First-principles data

Al(CH3CH(CH2)CH3)F adsorbed on Al/Co-terminated CoAl(110) | rev-vdW-DF2 (remark: this method missed its lab check) | formation energy referenced to solid Al and gas-phase CH<sub>4</sub>, HF and H<sub>2</sub> -0.53 eV
amorphous Ga-Zn oxide (Ga:Zn = 1:2), Zn atom (bonded to 4 O at 1.94 to 2.47 Å), defect-free, quenched sample 2 | r2SCAN meta-GGA (remark: such values missed their lab check; a learned potential made the glass) | ⁶⁷Zn quadrupolar coupling constant C_Q 38.9 MHz | electric field gradient asymmetry parameter 0.68
copper dialuminide (I4/mcm), interstitial He diffusion | r2SCAN meta-GGA (remark: not checked against measurements) | E<sub>m</sub> along [001] (no ZPE) 0.60 eV | E<sub>m</sub> along [001] (with ZPE) 0.58 eV
beta-trisilicon tetranitride, pair made of a N vacancy defect and Si on the N site, charge -1, spin 1/2, on the N site with 3 Si at a mean 1.74 Å and the N site with 3 Si at a mean 1.74 Å, about C1 symmetry, nucleus: Si with 3 Si at 2.17 to 2.21 Å, part of the defect, 2.54 Å from the atom with the most spin | DD-PBE0 on HSE06 geometries (remark: this charge is never the stable one; the isotropic part lacks core polarization) | isotropic HFCC of ²⁹Si -158 MHz | silicon-29 dipolar hyperfine coupling constant (A∥ − A<sub>iso</sub>)/2 6.02 MHz
an extra Sc atom in amorphous Al2O3, mean over cells' lowest sites | HSE06 on r2SCAN geometries (remark: not checked against measurements; a learned potential made the glass; charge or spin leaves the guest in some cells; an electronic state is unsure) | charge-state transition level (0/1+) referenced to the VBM 5.27 eV
adsorbate-free Mo (110) facet, adsorbed product of the step CoCp(CO)2 → Co(C5H5)(CO)* + CO*, coverage 0.89 per nm² | r2SCAN on r2SCAN+rVV10 geometries (remark: the product may have lower forms) | work function of the adsorbate-covered surface 4.13 eV
hydroxylated wurtzite ZnO(0001), with 5.6 bridging OH per nm², surface Zn atom (bonded to 4 O, and to O of the adsorbate; 1.1 Å below the adsorbate-free surface's top heavy atom) beside the adsorbed product of the step OH* + CF3COOH → O2CCF3* + H2O, coverage 0.92 per nm² | HSE06 ΔSCF on r2SCAN+rVV10 geometries (remark: its lab check passed, but had no case like this; the slab has an unscreened polarization field; the slab's own field lowers the top's lines by roughly 0.2 eV against the substrate's; its calibration, in a metal, may not carry over; the product may have lower forms) | E<sub>B</sub>(Zn 2p3/2) (adsorbate-free surface E<sub>vac</sub> = 0, calibrated to one experimental line) 1024.62 eV
a free-standing (001) film of 6 cation layers cut from polar orthorhombic (Pca21) HfO2, polar axis c, 1×2 cell, with 2 × (OH⁻ added on the positive face and H⁺ added on the negative face), doped with 1 N for O and 1 F for O per 52 Å² cell, dopants in the outermost cation layer at the polarization's positive face | r2SCAN+rVV10 (remark: not checked against measurements; includes a lasting rearrangement of the host; sensitive to the arrangement of H; the k-mesh can miss a band edge) | ionization energy I at the face with positive polarization charge 6.66 eV | IP (P⁻ surface) 5.83 eV | χ (P⁺ surface) 2.68 eV | E<sub>vac</sub> − E<sub>CBM</sub> at the negative polar face 1.85 eV | calculated energy gap (counting any surface states) 3.98 eV
gas-phase protolysis Ir(acac)3 + HCl → Ir(acac)2Cl + Hacac, Hacac: acetylacetone (enol), acac: acetylacetonate | PBE0-D3(BJ)//ωB97X-D3(BJ) (remark: the same calculation in ωB97M-V missed its lab check on activation energies) | H(TS) − H(separated reactants) at 298 K on the singlet (S = 0) surface 109.9 kJ/mol
RuHF<sub>4</sub> adsorbate on RuAl(100), Al-terminated | RPBE//rev-vdW-DF2 (remark: the same calculation in rev-vdW-DF2 missed its lab check) | formation energy, ΔE<sub>form</sub>, using solid Ru, HF gas and H<sub>2</sub> gas as references -3.48 eV
BHCl(ads) → BH(ads) + Cl(ads) on the Co(0001) surface | optB88-vdW//rev-vdW-DF2 (remark: not checked against measurements) | surface reaction energy ΔE, each adsorbate in its own cell -0.32 eV
Zn in place of one Si atom in the top plane of the Ru/Si-terminated CsCl-type RuSi(110) surface | RPBE on rescaled rev-vdW-DF2 geometries (remark: the same calculation in rev-vdW-DF2 missed its lab check on pure metals) | reaction energy ΔE for host + Zn(s) → Zn-substituted host + Si(s) 0.47 eV | energy of segregation from the corresponding site 4.2 Å deep to this site (negative if favorable) -0.33 eV